Computed values

[PBEsol] FrRb2Br3 in P-3m1, (10-10) face, slab thickness = 12.8 Å: conduction band minimum below the vacuum level = 1.91 eV
[HSEsol] Ba2HgSb2 in Cmc21, (100) face, slab thickness = 4.9 Å: calculated VBM–CBM gap = 1.60 eV
[rMS-RPBEl] CaY5Ru4 in P4/mmm, (101) surface, 10.0 Å film: density of states within about 0.2 eV of the Fermi energy = 0.902 states/eV per atom
[r²SCAN] TiCuAl5 in R3m: density of states within about 0.4 eV of the Fermi energy = 0.554 states/eV per atom
[SCAN+rVV10] CaLaS2 in P4/mmm: calculated VBM–CBM gap = 0.00 eV
[HSE06] K2MgH4Cr2O10 in P-1: calculated widest gap in the density of states around E_F = 4.436 eV, calculated ε(lowest unoccupied) − ε(highest occupied) = 4.436 eV
[PBEsol] Ca4Zn2N2BiSb in I4/mmm: density of states within about 0.4 eV of the Fermi energy = 0.127 states/eV per atom, E_mix (ref. Ca2ZnNSb and Ca2ZnNBi, both P4/mmm) = 0.746 meV per atom, VRH shear modulus G = 46.71 GPa, E_VRH = 114.2 GPa, Poisson's ratio (Hill) = 0.222, polycrystalline longitudinal sound velocity = 4.905 km s⁻¹
[PBEsol] MoFe4 in I4/m, (110) face, slab thickness = 18.0 Å: avg. NN distance r_NN = 2.445 Å, geometric slab thickness excluding atomic radii = 17.03 Å, minimum distance between any two atoms = 2.398 Å